| Formula | Symmetry | Case | Method | Remark | Result |
|---|---|---|---|---|---|
| cubic Zr3HfBa4O12 | Im-3m, cubic | - | LDA | - | unit-cell parameter a 8.303 Å; crystal density 6.923 g/cm³; average nearest-neighbor distance 2.244 Å; shortest center-to-vertex distance in the O coordination polyhedron 2.064 Å; maximum first-shell O–neighbour separation r_max 2.088 Å |
| trigonal ZnCu2SiO4 | P-3m1, trigonal | - | rigid-ion Morse (force field) | without LO-TO splitting | ω_max(Γ) 1098 cm-1 |
| orthorhombic Sn4CuAg11 | Pmm2, orthorhombic | (001) plane strained biaxially by -2.4% | PET-MAD-S 1.6 (machine-learned potential) | - | E_strain 6.547 meV atom⁻¹; mean in-plane stress σ∥ (positive = tensile) -2.432 GPa |
| Ti3Mo3Al4 | Amm2 | +1.12% shear strain between [001] and [100] | GGA-PBEsol | - | DOS within ~0.2 eV of EF 0.434 states/eV per atom; E_strain 0.731 meV atom⁻¹; shear stress 1.397 GPa |
| SnSi3 | P-4m2 | - | GW (G0W0@LDA) | - | theoretical band gap 0.60 eV |
| cubic SnAu2Ag | F-43m, cubic | - | RPBE | - | DOS within ~0.2 eV of EF 0.279 states/eV per atom; mean Fermi speed 9.493 10⁵ m/s |
| rhombohedral AlLuGa2O6 | R3, rhombohedral | ε_[0001] = +1%, uniaxial | SevenNet-l3i5 (machine-learned potential) | - | average volume per atom 10.5 A^3/atom |
| Mo4S3Se3Te2 | P3m1 | +1.6% biaxial strain in the (0001) plane | PBE+D3(BJ) | doubtful: the gap is so narrow that the bands may be crossed or inverted | theoretical smallest valence-to-conduction band gap at the same k-point 0.426 eV |
| Ni7Si4 | P-6m2 | -1.5% biaxial strain in the (0001) plane | GGA-PBEsol | - | average volume per atom 10.9 A^3/atom |
| monoclinic RuNiNd2O6 | P21/c, monoclinic | - | PBE+U | - | average volume per atom 12.3 A^3/atom |
| AgPd6AuSn4 | P-3m1 | at 3 GPa | GGA-PBE | - | unit-cell parameter a 4.592 Å; unit cell dimension c 11.44 Å; crystal density 11.27 g/cm³; average nearest-neighbor distance 2.741 Å; shortest center-to-vertex distance in the Ag coordination polyhedron 2.844 Å; maximum first-shell Ag–neighbour separation r_max 3.123 Å |
| tetragonal PZT 50/50 | P4mm, tetragonal | - | GGA-PBEsol | doubtful: it includes the strain energy of another functional's geometry | formation enthalpy -2.45 eV per atom |